Calculated properties

We ran HSE06 on Ga on Al's site next to Li on Al's site in wurtzite AlN [P63mc] (charge +1, spin 3/2, about Cs symmetry, nucleus: N with 3 Al at 1.89 to 1.92 Å and 1 Li at 2.09 Å, with the most spin, mean of 2 alike) and found that its isotropic hyperfine parameter A_iso of ¹⁴N is 6.17 MHz, its axial part b of the ¹⁴N hyperfine interaction (A∥ = a_iso + 2b) is 11.2 MHz, its quadrupolar coupling constant C_Q for nitrogen-14 is 5.43 MHz, its quadrupolar asymmetry parameter η_Q is 0.01, its Voronoi atomic spin population ρ is 0.720 electrons and its s-projected spin magnetization within the atom's PAW sphere is 0.016 electrons.
When F at the N position paired with Ca at the Ga position in wurtzite GaN [P6₃mc] (charge 0, spin 1/2, about C1 symmetry, nucleus: N with 4 Ga at 1.95 to 1.96 Å, 1.96 Å from the atom with the most spin) is calculated with r²SCAN on HSE06 geometries (remark: this charge is never the stable one; in a test radical the isotropic part was over 25% off the all-electron value), the isotropic hyperfine parameter A_iso of ¹⁴N is 20.8 MHz and the axial part b of the ¹⁴N hyperfine interaction (A∥ = a_iso + 2b) is 2.27 MHz.
When a N-on-B antisite paired with C at the B position in hexagonal BN (at the measured lattice, charge 0, spin 1/2, about C1 symmetry, nucleus: N with 1 C at 1.28 Å and 1 B at 1.44 Å, 2.21 Å from the atom with the most spin) is calculated with PBEsol on HSE06 geometries, the isotropic hyperfine parameter A_iso of ¹⁴N is 36.3 MHz, the axial part b of the ¹⁴N hyperfine interaction (A∥ = a_iso + 2b) is 4.39 MHz, the quadrupolar coupling constant C_Q for nitrogen-14 is -3.59 MHz and the Voronoi atomic spin population ρ is 0.086 electrons.
We ran DD-PBE0 on HSE06 geometries on Mg at the Si position paired with Al at the Si position in beta-Si₃N₄ (charge 0, spin 1/2, about C1 symmetry, nucleus: N with 3 Si at 1.72 to 1.74 Å, 2.75 Å from the atom with the most spin, mean of 2 alike) and found that its isotropic hyperfine parameter A_iso of ¹⁴N is 2.40 MHz, its axial part b of the ¹⁴N hyperfine interaction (A∥ = a_iso + 2b) is 1.63 MHz, its quadrupolar coupling constant C_Q for nitrogen-14 is -2.22 MHz and its Voronoi atomic spin population ρ is 0.026 electrons.